Calculated properties

With HSE, we obtain for the (Zr_Si–O_i) defect complex in α-quartz silica (charge -1, spin 1/2, about C1 symmetry, nucleus: Si with 4 O at 1.59 to 1.63 Å, 2.92 Å from the atom with the most spin) a Voronoi spin population of the atom of 0.000 electrons.
Calculations on the reaction Ga-O + H2S → Ga-SH + H-O of one molecule with one Ga-O bond in amorphous Ga2O3 (at one 1.79 Å bond picked for a low transition state and for a low product, with the attacked Ga bonded to 4 O, and the leaving O to 2 Ga at an angle of 103° to the bond) with r2SCAN+rVV10 (remark: a learned potential made the glass; other bonds change too; the molecule falls apart with next to no barrier; the attacked bond doesn't fully break) yield a ΔZPE of reaction (vs. free molecule + bare glass) of 0.15 eV.
Calculations on an In atom dissolved interstitially in amorphous Zr2Al2O7 (q = +1, midgap Fermi level, mean over the most stable site in each supercell) with r²SCAN (remark: not checked against measurements; a learned potential made the glass) yield a solution energy with bulk indium as the reference state of 1.25 eV and an E_sol (ref. free In atom) of -1.14 eV.
With binary-encounter-Bethe (BEB) theory on G0W0 levels//ωB97X-D3(BJ), we obtain for gaseous SiMe(OMe)3 (name: trimethoxy(methyl)silane) (remark: not checked against measurements) an electron impact energy at maximum σ_ion of 80 eV.
Calculations on the Na_Si defect in hafnon (hafnium silicate) with DD-RSH-CAM (remark: a charge may not be stable) yield a (3+/2+) defect level above the top of the valence band of 2.09 eV, a (3+/2+) defect level below the bottom of the conduction band of 6.80 eV, a (2+/+) defect level above the top of the valence band of 2.31 eV and a (2+/+) defect level below the bottom of the conduction band of 6.58 eV.
Calculations on an In atom (neighbours O at 2.11, 2.16, 2.17, 2.18, 2.29 and 2.30 Å; nearest metal Zn at 3.25 Å; 5.13 Å from the defect) at an O vacancy with one H 2.3 Å away (charge 0; as H on metal; the missing O was bonded to 3 In and 1 Zn; the metals nearest to the vacant site are In at 1.9 Å, In at 2.0 Å, In at 2.7 Å, Zn at 2.7 Å and In at 3.4 Å) in non-crystalline In–Ga–Zn oxide with [In]:[Ga]:[Zn] = 5:1:3 with r²SCAN (remark: not checked against measurements; a learned potential made the glass; the structure isn't a minimum in HSE06; this method's Ga and In couplings were 30 to 70% too small in two measured radicals; the isotropic part lacks core polarization; this form is never the stable one in HSE06) yield a Fermi contact term for ¹¹⁵In of 79.0 MHz, a ¹¹⁵In hyperfine interaction along the principal axis of weakest coupling of 76.3 MHz, a ¹¹⁵In A-tensor principal value (middle by absolute value) of 76.6 MHz and a largest-magnitude eigenvalue of the In-115 hyperfine matrix of 84.2 MHz.
With PBE0-D3(BJ)/SMD//B3LYP-D4, we obtain for the aqueous cleavage of the In-O bond of In(OH)2(H2O)-OZn(OH)(H2O)2 (a cluster model of an oxide of In, Ga, Zn or Sn, such as IGZO or ITO) by F⁻ (3 further explicit waters, etchant at 1 mol/L, a path on which the metal first binds the new group) (remark: this method missed its lab check; includes the metal's uptake of water; the metal may hold too few waters; forms with a further bridge, which can be much lower, were left out) an activation free energy from the separated reactants to the first transition state (In–F bond formation) at 25 °C of 31.3 kJ/mol, a Gibbs free energy at 25 °C of intermediate Int1 (after the metal binds a new ligand other than water, before bond cleavage) referenced to the infinitely separated reactants of -3.1 kJ/mol, a relative Gibbs energy of TS2 (2 H transfers, 25 °C, separated reactants = 0) of 20.8 kJ/mol, a G_rel of intermediate 2 after coordination of a new non-water ligand to the metal and before bond cleavage (25 °C, reference: separated reactants) of 19.8 kJ/mol and a free energy of the third transition state (In-O bond breaking) with respect to the isolated reactants at 25 °C of 24.8 kJ/mol.
Calculations on the Ag_Zr defect in monoclinic zirconia (P2_1/c, #14) (charge +1, atom: O with 3 Zr at 2.07 to 2.14 Å, 2.8 Å from the defect) with PBEsol ΔSCF on r2SCAN geometries (remark: such values missed their lab check; metastable, as the same atoms form a lower defect; the ground state's spin is unsure) yield an O 1s XPS chemical shift vs. the equivalent site in the defect-free crystal of -0.46 eV and an O 1s binding energy minus its site-averaged value in the defect-free lattice of -0.24 eV.
With HSE06 on r2SCAN geometries, we obtain for an O atom (bonded to 3 In and 1 Zn; 2.70 Å from the defect) at interstitial H (charge -1; as H on metal; nearest metals Zn at 1.8 Å, In at 2.0 Å, In at 2.1 Å, Zn at 2.9 Å and Zn at 2.9 Å) in amorphous In-Zn oxide (In:Zn = 1:2) (remark: such values missed their lab check; a learned potential made the glass; usually not the lowest form at this charge; includes a lasting rearrangement of the glass) a ¹⁷O C_Q of 3.11 MHz.
Calculations on H interstitial defect in the vicinity of the monoclinic ZrO2(001)/a-SiO2 interface (0.1 Å inside a-SiO2 from interface 1, coordinated by 1 O (q = +1) or by 1 Si and 1 Zr (q = -1)) with HSE (remark: one site in one model; the H stays a proton, with its electrons on the stack's own atoms; a charge may be bound only by the small cell) yield a M_tot (spin) for charge state 0 of 1 μ_B, a H–O bond length, the shortest bond of the H atom, in charge state 0 of 0.975 Å, an IAO-based partial atomic charge on H at total charge 0 of 0.37 e and a Hirshfeld spin on the main spin-bearing atom, Zr, q = 0 of 0.36 μ_B.
Calculations on gaseous ZnCl2(py) (name: dichloro(pyridine)zinc) with G0W0@ωB97X-D3(BJ)//ωB97X-D3(BJ) (remark: not checked against measurements) yield an ionization energy of occupied level 14, counted from the highest, degenerate levels grouped of 17.1 eV, an ionization energy of occupied level 15, counted from the highest, degenerate levels grouped of 17.2 eV, an ionization energy of occupied level 16, counted from the highest, degenerate levels grouped of 17.4 eV, an ionization energy of occupied level 17, counted from the highest, degenerate levels grouped of 17.5 eV, an ionization energy of occupied level 18, counted from the highest, degenerate levels grouped of 19.0 eV and an ionization energy of occupied level 19, counted from the highest, degenerate levels grouped of 21.7 eV.
With r²SCAN, we obtain for N on O's site in amorphous In-Ga-Zn oxide (In:Ga:Zn = 1:2:1) (at an O site originally bonded to Ga at 1.82 Å, Ga at 1.87 Å, In at 2.08 Å) (remark: a learned potential made the glass; not checked against measurements, and a related check on crystals missed; a single hole may be bound too weakly; one site in one model; includes a lasting rearrangement of the glass) an effective correlation energy U_eff of 0.83 eV.
With transition-state theory on PBEsol with r2SCAN+rVV10's prefactor, we obtain for a Ge monomer on Ag(111) (remark: the same calculation in r2SCAN+rVV10 missed its lab check on barriers; the prefactor is assumed, and may be tenfold off) a single-path rate of place exchange between adatom and surface atom at 25 °C of 0.031 s⁻¹, a single-path rate of place exchange between adatom and surface atom at 100 °C of 18 s⁻¹, a single-path rate of place exchange between adatom and surface atom at 250 °C of 26000 s⁻¹ and a single-path rate of place exchange between adatom and surface atom at 400 °C of 1.5e+06 s⁻¹.
Calculations on the Te_O defect in bixbyite indium oxide (charge +1, spin 1/2, about C1 symmetry, nucleus: O with 4 In at 2.14 to 2.28 Å, 3.36 Å from the atom with the most spin) with HSE (remark: this charge is never the stable one) yield a smallest-magnitude principal value of the ¹⁷O hyperfine tensor of -37.2 MHz, an intermediate-magnitude principal value of the ¹⁷O hyperfine tensor of -38.0 MHz, a ¹⁷O principal hyperfine coupling constant (largest in magnitude) of -63.8 MHz and a core-polarisation term of the isotropic ¹⁷O HFCC of 6.46 MHz.
Calculations on a W atom (bonded to O and 4 Cl, and to N of the surface) of intact adsorbed WOCl4 on clean TiN(100) (adsorbed at a surface density of 0.86 × 10¹⁴ per cm²) with PBEsol ΔSCF on r2SCAN+rVV10 geometries (remark: not checked against measurements; less sure for a transition metal in a compound) yield a ΔBE(W 4f7/2) vs. W bonded to O and 4 Cl in WOCl4(g) (adsorbate-free surface work function added) of -6.62 eV.
Calculations on the sublimation 1/2 Ga2(C7H10F6NO2)2(Me)4(s) → GaC9F6H16NO2(g) (C7H10F6NO2 has SMILES COCCNCC([O-])(C(F)(F)F)C(F)(F)F) (molecular crystal, space group P21/c, Z = 2 in the primitive cell, hypothetical structure based on the In analogue) with r2SCAN+rVV10//rev-vdW-DF2 (remark: the same calculation in rev-vdW-DF2 missed its lab check on differences between like compounds; the molecule's bonds changed as the crystal relaxed, so its structure may be wrong; the molecule's bonding changes as it leaves the crystal) yield a heat of sublimation at 298 K of 118.0 kJ/mol.
Calculations on the overall reaction ScBr3(g) + (5/6) Si3H8(g) = ScSi(s) + (3/2) SiBr2(g) + (10/3) H2(g) with ωB97M(2) with measured sublimation enthalpies and rev-vdW-DF2's formation energy of the solid (remark: the same calculation in ωB97M-V missed its lab check) yield a ΔH_298K for the reaction of 1.98 eV.
With optB88-vdW//rev-vdW-DF2, we obtain for CH3CHCH2(ads) → CH3CHCH(ads) + H(ads) on the Ir(100) surface (remark: the same calculation in rev-vdW-DF2 missed its lab check) an activation barrier relative to the adsorbed reactant of 0.43 eV and an Ea,app (from the gas-phase reactant) of -1.21 eV.
Calculations on the H_Te defect in rhombohedral bismuth telluride (6c site, 3 Bi and 2 Te neighbors at an average distance of 3.36 Å) with DD-RSH-CAM (remark: a charge may not be stable; spin-orbit coupling matters here, and is left out; this method missed its lab check) yield a (+/3-) defect level above the top of the valence band of 0.49 eV and a (+/3-) defect level below the bottom of the conduction band of 0.20 eV.
Calculations on the (Ge_Al–Ti_Al) defect complex in aluminum nitride (charge -1, spin 1/2, about Cs symmetry, nucleus: N with 3 Al at 1.86 to 1.88 Å and 1 Ti at 2.06 Å, 2.06 Å from the atom with the most spin, mean of 2 alike) with HSE yield a p-projected spin magnetization within the atom's PAW sphere of 0.004 electrons.
With rev-vdW-DF2, we obtain for the reaction MoH2Cp2* → MoH2(cyclo[CCHCHCHCH])(Cp)* + H* on Mo(110) precovered with 11.4 O per nm² (cell cross-section 1.75 nm^2) (remark: this method missed its lab check on clean surfaces' barriers; the layer has a lower arrangement that the search missed; the barrier may be far too high, as the path may not begin at the reactant's lowest pose) an Ea,app (from the gas-phase reactant) of -1.34 eV.
Calculations on the (Si_Ga–Si_Ga) defect complex in gallium phosphide (charge +1, spin 1/2, about C2v symmetry, nucleus: P with 2 Si at 2.30 to 2.31 Å and 2 Ga at 2.42 Å, 2.3 Å from the atom with the most spin) with DD-PBE0 on HSE06 geometries (remark: the isotropic part lacks core polarization) yield an isotropic ³¹P hyperfine coupling constant of 698 MHz and a ³¹P anisotropic hyperfine coupling constant b (A∥ = a + 2b) of -17.9 MHz.
With HSE, we obtain for the (Cu_Zn–Li_i) defect complex in zinc oxide (charge +1, spin 1/2, about C1 symmetry, nucleus: Zn with 4 O at 1.90 to 2.03 Å and 1 Li at 2.42 Å, 3.49 Å from the atom with the most spin) a ⁶⁷Zn quadrupolar coupling constant CQ of -18.4 MHz, a quadrupolar asymmetry parameter ηQ of 0.53, a Voronoi spin population of the atom of 0.000 electrons, an atomic s spin population ρs (PAW sphere) of -0.001 electrons, a p-projected spin magnetization within the atom's PAW sphere of -0.001 electrons and an integrated d spin density inside the atomic PAW sphere of 0.001 electrons.
Calculations on the transition state of the gas-phase protolysis Pt(MeCp)(CH3)3 + CH3SH → Pt(CH3S)(MeCp)(CH3)2 + CH4 (singlet path) with ωB97X-D3(BJ) yield a Pt···C separation in the bond undergoing cleavage of 2.25 Å, a Mayer bond order of the breaking Pt–C bond of 0.55, a H···S separation in the bond undergoing cleavage of 1.64 Å, a Mayer bond order of the breaking H–S bond of 0.47, a r_Pt–S (forming bond) of 2.47 Å and a MBO(Pt···S) for the bond being formed of 0.54.